DFT results

Compound & Space group & System & Functional & Result \\
\hline
monoclinic V2MnO6 & #12 & - & r2SCAN+U & B0 39 GPa \\
Sr2Pt2In & Immm & - & DFT (r2SCAN) & DOS at EF 0.50 per eV per atom \\
tetragonal Rh2Y5Ge & #140 & - & DFT (r2SCAN) & volume per atom 24.1 Å^3/atom \\
monoclinic ZnAg3La2 & #8 & - & DFT (r2SCAN) & B0 58 GPa \\
tetragonal ordered Ta1.5Nb0.5Se & #99 & - & r2SCAN+rVV10 & CIELAB lightness 74; CIELAB red-green coordinate a* 2; CIELAB b* 7; C*ab 7 \\
orthorhombic OsPr3 & #62 & - & DFT (r2SCAN) & nearest-neighbour Pr–Os distance 2.85 Å \\
orthorhombic Ag3CaSr & #63 & - & DFT (r2SCAN) & B0 40 GPa \\
monoclinic InMnRbCl4 & #11 & - & r2SCAN+U+rVV10 & principal component of the electric field gradient at the rubidium site -2.75 ×10²¹ V/m²; rubidium electric field gradient (EFG) asymmetry parameter 0.36; absolute value of eQV_zz/h at the rubidium nucleus 8.88 MHz; highest pure quadrupole resonance frequency of rubidium 4.54 MHz; principal component of the electric field gradient at the manganese site -0.89 ×10²¹ V/m²; manganese electric field gradient (EFG) asymmetry parameter 0.32 \\
tetragonal Ni4VZr4P4 & #87 & - & DFT (r2SCAN) & elastic constant C11 302 GPa; elastic constant C12 112 GPa; elastic constant C13 137 GPa; elastic constant C33 311 GPa; elastic constant C44 120 GPa; elastic constant C66 96.7 GPa \\
triclinic InMnK2Cl6 & #2 & - & r2SCAN+U+rVV10 & principal component of the electric field gradient at the manganese site -2.40 ×10²¹ V/m²; manganese electric field gradient (EFG) asymmetry parameter 1; absolute value of eQV_zz/h at the manganese nucleus 19.2 MHz; highest pure quadrupole resonance frequency of manganese 5.07 MHz \\
trigonal In6RhCa2 & #164 & - & DFT (r2SCAN) & formation energy -0.45 eV atom⁻¹ \\
tetragonal AuIrNb2 & #123 & 193Ir Mössbauer spectrum & DFT (r2SCAN) & δIS (Ir, rel. to Ir metal) 1.20 mm/s \\
C6H14Cl2FeNO5 & P-1 & - & r2SCAN+rVV10 & formation energy -0.65 eV atom⁻¹ \\
Sr3AgAl3 & C2/m & - & DFT (r2SCAN) & absorption cross section per unit volume of a small sphere in water from 400 to 700 nm 27 μm²/μm³; absorption cross section per unit volume of a small sphere in water from 700 to 1350 nm 7.5 μm²/μm³ \\
orthorhombic FeBa2SbSe5 & #62 & - & r2SCAN+rVV10 & nearest-neighbour Fe–Se distance 2.33 Å; nearest-neighbour Sb–Se distance 2.58 Å; nearest-neighbour Ba–Se distance 3.36 Å \\
UPTe & I4/mmm & - & DFT (r2SCAN) & λ_dip (reflectance) 580 nm; reflectance at the dip 40 % \\
La2Rh6Sb & C2/m & - & DFT (r2SCAN) & shear elastic modulus 46.8 GPa; Young's modulus 127 GPa; Poisson ratio (ν) 0.35; D_calc 9.91 g/cm^3; incompressibility K 143 GPa; A^U 0.52 \\
rhombohedral AgMg4 & #166 & - & DFT (r2SCAN) & calculated bandgap 0.00 eV \\
La4C2Se & R-3m & - & r2SCAN+rVV10 & mean Bader effective charge QB of La 1.35 e; mean Bader effective charge QB of C -2.03 e; mean Bader effective charge QB of Se -1.35 e \\
orthorhombic SnFe2Y6 & #71 & - & DFT (r2SCAN) & Y 4d contribution to N(EF) in states per eV per Y atom 0.72; Fe 3d contribution to N(EF) in states per eV per Fe atom 0.62; Sn 5s contribution to N(EF) in states per eV per Sn atom 0.017; Sn 5p contribution to N(EF) in states per eV per Sn atom 0.19 \\
orthorhombic Al3FeHf & #62 & - & DFT (r2SCAN) & net magnetization 0.00 μB/atom \\
cubic NpLuBa2O6 & #225 & - & DFT (r2SCAN) & E_hull 0.0 meV/atom; cohesive energy 6.44 eV atom⁻¹; D_calc 8.05 g/cm^3; formation enthalpy with spin-orbit coupling -3.471 eV atom⁻¹ \\
monoclinic InMnLiCl4 & #11 & - & r2SCAN+U+rVV10 & volume per atom 23.9 Å^3/atom \\
Co3Ni2Rh2 & C2/m & - & DFT (r2SCAN) & free-carrier plasma frequency 5.46 eV; square root of the mean-square Fermi velocity 3.67 ×10⁵ m/s; electrical resistivity times electron MFP 7.60 ×10⁻¹⁶ Ω m²; lowest plasma frequency ωp 4.74 eV; largest intraband plasma frequency 6.36 eV; product of bulk resistivity and mean free path (ρ0λ) along the optimal axis 5.28 ×10⁻¹⁶ Ω m² \\